{"formula": "gallium zinc oxide (amorphous, 1 Ga per 2 Zn)", "case": "O atom (bonded to 3 Zn; 3.36 Å from the defect) at an O vacancy (charge +2; the missing O was bonded to 1 Ga and 3 Zn; nearest metals Ga at 2.1 Å, Zn at 2.4 Å, Zn at 2.4 Å, Zn at 2.6 Å and Zn at 3.3 Å)", "xc": "LAK on r2SCAN geometries", "remark": "such values missed their lab check; a learned potential made the glass; includes a lasting rearrangement of the glass", "¹⁷O quadrupolar coupling constant C_Q [MHz]": -2.49}
{"formula": "amorphous In-Ga-Zn oxide (In:Ga:Zn = 3:1:1)", "case": "O atom (bonded to 4 In; 2.90 Å from the defect) at an O vacancy (charge +2; the missing O was bonded to 2 In and 1 Ga; nearest metals Ga at 2.1 Å, In at 2.2 Å, In at 2.3 Å, In at 3.1 Å and Zn at 3.4 Å)", "xc": "r2SCAN meta-GGA", "remark": "such values missed their lab check; a learned potential made the glass", "¹⁷O quadrupolar coupling constant C_Q [MHz]": -1.71, "η (EFG)": 0.63}